First-principles data

Task: estimate the DFT (r2SCAN) result for WAl3 (space group C2).
Answer: ρ_calc 7.18 g/cm³, decomposition energy ΔEd (compound minus competing phases) 109 meV per atom, cohesive energy Ec 4.78 eV atom⁻¹ and total DOS at the Fermi energy 0.24 per eV per atom